Simulation summary

Ta(NtBu)(NEt2)3 adsorbed on bare In0.5Ga0.5As(110) (adsorbed without dissociation, 0.51/nm²) was studied in r2SCAN+rVV10 (remark: the alloy is an ordered stand-in), where its shortest interfacial N-Ga bond, adsorbate N to substrate Ga equals 2.10 Å, its largest change in tantalum-nitrogen bond length on adsorption equals 0.219 Å and its largest change in carbon-nitrogen bond length on adsorption equals 0.033 Å.